Computed values

r2SCAN+SOC gives Te substituting for S (site 1 of 3) in Y3CuSiS7 [P63] (1 in 28) a calculated largest energy gap near the Fermi level of 2.074 eV and a calculated energy gap between occupied and unoccupied states of 2.074 eV. HISS predicts that Rh2Ca2Sb [C2/c] has a calculated bandgap of 0.00 eV. DFT (PBEsol) predicts that a (0001) film of IrZn2Ge (about 8 Å thick (on the ordered crystal's own axes)) has a lattice parameter a of 4.146 Å, a mean nearest-neighbour (NN) spacing of 2.492 Å and a height difference Δz between the highest and lowest atoms of 6.434 Å. HSE06 hybrid DFT predicts that HfCs2Br4ClI [I4mm] has a hole effective mass (harmonic mean over directions) of 0.991 m₀ and a mixing energy relative to Cs2HfBr5I and Cs2HfCl5I in the I4mm structure of 0.855 meV per atom. PET-MAD-S 1.6 (machine-learned potential) gives PbSn3Pd8 [Pm] an enthalpy of formation of -0.46 eV atom⁻¹. HSE06 hybrid DFT gives the (100) surface of In5Ti2 [P4/mbm] (14.9 Å thick layer) (remark: doubtful: it includes the strain energy of another functional's geometry) a surface energy of 1.24 J/m². HSE06 hybrid DFT predicts that cubic SnBaO3 [Pm-3m] has a bulk modulus B0 of 160 GPa. When it is measured, the bulk modulus is 146 GPa (cubic, ceramic). HSE06 hybrid DFT predicts that a (001) film of CdSn4Se5 (about 15 Å thick ({100} on the underlying cubic axes)) has a mean density of states in a window of roughly ±0.2 eV centred on EF of 0.088 states/eV per atom. HSE06 hybrid DFT gives monoclinic TaLaO4 a calculated largest energy gap near the Fermi level of 4.996 eV and a calculated energy gap between occupied and unoccupied states of 4.996 eV. r2SCAN meta-GGA predicts that AgPt4 [I4/m] has a mean density of states in a window of roughly ±0.2 eV centred on EF of 1.100 states/eV per atom. r2SCAN meta-GGA gives RhAuGeSe4 [Imma] a volume per atom of 21.7 A^3/atom. HSE06 hybrid DFT predicts that a Nb dopant on a Ta site in MnTaGe [P-62m] (1/9 substitution) (remark: doubtful: it includes the strain energy of another functional's geometry) has a substitution energy of -0.79 eV. DFT-LDA gives SnInZr2 [P4/mmm] a mean density of states in a window of roughly ±0.4 eV centred on EF of 0.586 states/eV per atom. DFT (PBEsol) predicts that a neutral Pt vacancy defect in ZnPtBa [P6_3/mmc] (vs. pure elements, 36 atoms/cell) has an energy of formation of 1.63 eV. HSEsol gives Ga5HfSc2 [I4mm] a mean density of states in a window of roughly ±0.4 eV centred on EF of 0.344 states/eV per atom. MACE-MPA-0 (machine-learned potential) gives the (010) surface of TiV2WN2 [Imm2] (4.2 Å film) a surface energy of 1.83 J/m². r2SCAN meta-GGA gives a neutral Fe vacancy defect in FeTi3S6 [P-31c] (vs. pure elements, 40 atoms/cell) an energy of formation of 0.90 eV. WC gives the (010) surface of In4AlP2Sb3 [Imm2] (6.6 Å film) (remark: doubtful) an E_vac − EF of 4.48 eV. HSE06 hybrid DFT predicts that a (11-20)-cut slab of VCrRbCl6 (with a thickness of about 9 Å) has a magnetic moment per atom of 0.67 μB per atom. r2SCAN meta-GGA predicts that the (10-10) surface of SnAs [P63/mmc] (6.9 Å film) has an E_vac − EF of 4.84 eV. HISS gives a Cu dopant on a Nb site in WC-type NbN (1/18 substitution) a mean density of states in a window of roughly ±0.4 eV centred on EF of 0.086 states/eV per atom. DFT (PBEsol) predicts that the (11-20) surface of KAuCl2 [P63/mmc] (9.9 Å film) has a surface energy of 0.10 J/m². HSE06+D3(BJ) predicts that a neutral In interstitial in InGa3Te3S [P3m1] (32-atom cell, from the pure elements) (remark: doubtful: it includes the strain energy of another functional's geometry) has an energy of formation of 1.29 eV. rev-vdW-DF2 predicts that a two-dimensional crystal of ZnPbO2 [P4mm] (2-layer slab) (remark: doubtful) has an E_vac − EF of 4.30 eV. r2SCAN meta-GGA gives the (001) surface of Al3Ru6Nb2Ti [Immm] (12.9 Å thick layer) a mean nearest-neighbour (NN) spacing of 2.596 Å, a film thickness t from the outermost nuclear positions of 10.89 Å and a shortest interatomic distance d_min of 2.526 Å. HSE06 hybrid DFT predicts that a S dopant on a Br site (next to 6 K) in K2CsBr3 [P-3m1] (1/12 substitution) (remark: doubtful) has a maximum site-projected spin moment of 0.873 μB. r2SCAN meta-GGA gives the (100) surface of Al2PdZr2 [P4/mbm] (12.9 Å thick layer) a mean nearest-neighbour (NN) spacing of 2.623 Å, a film thickness t from the outermost nuclear positions of 11.79 Å and a shortest interatomic distance d_min of 2.452 Å. DFT-LDA gives the (10-10) surface of In3Rh2Sc3 [P-62m] (6.4 Å thick layer) a calculated bandgap of 0.00 eV. HSE06 hybrid DFT gives the (100) surface of AlIn4PSb4 [Imm2] (8.9 Å thick layer) an IP of 5.09 eV. MS-PBEl gives Ru3V2Nb3 [Amm2] a mean density of states in a window of roughly ±0.4 eV centred on EF of 0.869 states/eV per atom. DFT (PBEsol) gives CdMgSSe [Pm] a calculated largest energy gap near the Fermi level of 1.475 eV and a calculated energy gap between occupied and unoccupied states of 1.475 eV. r2SCAN meta-GGA gives the (010) surface of SnSrS2 [P2_1/m] (10.4 Å thick layer) (remark: doubtful: it includes the strain energy of another functional's geometry) a surface energy of 0.63 J/m².